DFT results

We ran HSEsol on a sheet of Ga2SeS (remark: doubtful) and found that its E_vac − E_VBM is 6.6 eV.

When a nanosheet of ZrAsBr (bilayer, parallel stacking, As over As) is calculated with r2SCAN (remark: doubtful), the E_vac − E_VBM is 4.6 eV.

We ran r²SCAN+rVV10 on a nanosheet of ScGe2SbS5 (remark: doubtful) and found that its E_vac − E_VBM is 6.5 eV.

When a nanosheet of BiSbTe3 is calculated with LDA, the E_vac − E_VBM is 5.3 eV.

When a nanosheet of WS2 is calculated with rev-vdW-DF2, the E_vac − E_VBM is 5.9 eV.

We ran optB88-vdW on a nanosheet of ZrS2 and found that its E_vac − E_VBM is 6.9 eV.

When a nanosheet of Sc2SeTe2 is calculated with PW91 (remark: doubtful), the E_vac − E_VBM is 5.4 eV.

When a nanosheet of SnS2 is calculated with LDA, the E_vac − E_VBM is 6.8 eV.

We ran LDA on a nanosheet of PbHgTe2 (bilayer, one layer rotated by 180°, Te directly above Te) (remark: doubtful) and found that its E_vac − E_VBM is 5.4 eV.

When a nanosheet of SnSb2Se2Te2 is calculated with r2SCAN (remark: doubtful), the E_vac − E_VBM is 5.2 eV.

We ran PBE+D3(BJ) on a sheet of InSe (two layers, parallel, Se over Se) and found that its E_vac − E_VBM is 5.7 eV.

When a nanosheet of MoSe2 (bilayer, one layer rotated by 180°, Se directly above Se) is calculated with HSE06@PBE, the E_vac − E_VBM is 5.5 eV.

We ran PBE+D3(BJ) on a sheet of Bi2Te3 (two layers, parallel, Te over Bi) and found that its E_vac − E_VBM is 5.0 eV.

We ran PBE+D3(BJ) on a nanosheet of ScBiSe2Te (bilayer, parallel stacking, Te above subsurface Se) (remark: doubtful) and found that its E_vac − E_VBM is 3.9 eV.

We ran HSE06 on a nanosheet of ScSbSe2Te (double layer, interlayer rotation 180°, Te at the Se top site) (remark: doubtful) and found that its E_vac − E_VBM is 3.8 eV.

When a nanosheet of MoSSe is calculated with PBEsol (remark: doubtful), the E_vac − E_VBM is 6.1 eV.

We ran revPBE+D3(BJ) on a sheet of Bi2Te2Se and found that its E_vac − E_VBM is 5.3 eV.

We ran r2SCAN on a nanosheet of AsSbSe2Te (double layer, interlayer rotation 180°, Se at the As top site) (remark: doubtful) and found that its E_vac − E_VBM is 5.4 eV.

When a nanosheet of WSe2 (bilayer, one layer rotated by 180°, Se at the hollow site) is calculated with PW91, the E_vac − E_VBM is 5.1 eV.

When a sheet of Al2SeS (two layers, parallel, Se over S) is calculated with LDA, the E_vac − E_VBM is 5.8 eV.

We ran r²SCAN+D3(BJ) on a nanosheet of SnSSe (remark: doubtful) and found that its E_vac − E_VBM is 6.4 eV.

When a sheet of InGaSe2 (two layers, parallel, Se over In) is calculated with PBE0@PBE (remark: doubtful), the E_vac − E_VBM is 6.4 eV.

When a nanosheet of SiSSe (double layer, interlayer rotation 180°, Se at the Si top site) is calculated with HSE06@PBE (remark: doubtful), the E_vac − E_VBM is 6.3 eV.

We ran LDA on a nanosheet of Bi2Se2Te (double layer, interlayer rotation 180°, Se at the Te top site) and found that its E_vac − E_VBM is 5.7 eV.